First-principles data

VCsP2S7 (C2), Sb dopant on a P site, 1/6 substitution by SevenNet-l3i5 (machine-learned potential) => substitution energy 0.57 eV